Calculated properties

[r²SCAN] trigonal Ag2PdSn in P3m1, no. 156, (11-20)-oriented surface, film thickness 4.6 Å: electron work function = 4.44 eV
[GGA-PBE] NiAl, (110) film, about 12 Å thick, with Fe for the outermost Al: electron work function = 4.68 eV
[WC] hcp aluminum, (10-10)-oriented surface, film thickness 19.7 Å: electron work function = 4.07 eV [expt.: Al (Fm-3m): work function = 4.2 eV (average value)]
[GGA-PBEsol] LaNi2B2C in I4/mmm, (100) surface, 7.5 Å film: electron work function = 3.86 eV
[GGA-PBEsol] rhombohedral GaAlO3 in R3m, no. 160, atomically thin sheet, 3 monolayers (remark: doubtful): electron work function = 4.14 eV
[PBE+D3(BJ)] monoclinic ZrTiTe4 in P2/m, no. 10, atomically thin sheet, 2 monolayers: electron work function = 4.89 eV
[GGA-PBEsol] Ru2Ir, (0001) film, about 13 Å thick ({111} on the underlying cubic axes), with Ag for the outermost Ru: electron work function = 4.98 eV
[r2SCAN+rVV10] CuAu-type NaBi, (110)-oriented surface, film thickness 12.0 Å: electron work function = 3.65 eV
[GGA-PBE] orthorhombic barium monosilicide in Cmcm, no. 63, (001)-oriented surface, film thickness 22.5 Å: electron work function = 2.42 eV
[DFT-LDA] orthorhombic TaNbAsP in Imm2, no. 44, (010)-oriented surface, film thickness 3.4 Å (remark: doubtful): electron work function = 5.14 eV
[r²SCAN] trigonal NbSi2C3 in P3m1, no. 156, (11-20)-oriented surface, film thickness 9.4 Å: electron work function = 4.15 eV
[GGA-PBE] Ni3S2 in R32, (0001) surface, 7.0 Å film: electron work function = 5.00 eV
[GGA-PBEsol] orthorhombic titanium monosilicide in Cmmm, no. 65, (100)-oriented surface, film thickness 3.6 Å: electron work function = 3.77 eV
[GGA-PBE] L10 CoPt, (110)-oriented surface, film thickness 3.8 Å: electron work function = 5.13 eV
[GGA-PBE] orthorhombic W2MoGe2Si4 in Imm2, no. 44, (010)-oriented surface, film thickness 9.8 Å: electron work function = 4.80 eV
[HSEsol] BaAgO2, (001) film, about 9 Å thick (on the ordered crystal's own axes), with Rb for the outermost Ba: electron work function = 5.31 eV
[DFT-LDA] tetragonal MnNiO2 in P4/mmm, no. 123, (110)-oriented surface, film thickness 6.5 Å (remark: not the ground state): electron work function = 4.01 eV
[r²SCAN] rhombohedral CsCrS2 in R-3m, no. 166, (11-20)-oriented surface, film thickness 3.7 Å: electron work function = 3.06 eV
[GGA-PBE] PtCu3 in Pmmm, (110) surface, 6.5 Å film: electron work function = 5.01 eV
[GGA-PBEsol] orthorhombic manganese arsenide in Pnma, no. 62, (100)-oriented surface, film thickness 5.4 Å: electron work function = 4.70 eV
[RPBE] gold, film with its surfaces parallel to the (001) planes, approximately 10 Å thick, with Fe on the outermost Au sites: electron work function = 4.04 eV
[GGA-PBE] orthorhombic HfTiSi4 in Amm2, no. 38, (010)-oriented surface, film thickness 7.2 Å: electron work function = 4.50 eV
[r²SCAN] MgTaN2 in P4/mmm, (110) surface, 8.7 Å film (remark: doubtful): electron work function = 2.56 eV
[r²SCAN] orthorhombic CoNiGeSi in Pmm2, no. 25, (110)-oriented surface, film thickness 8.9 Å: electron work function = 4.84 eV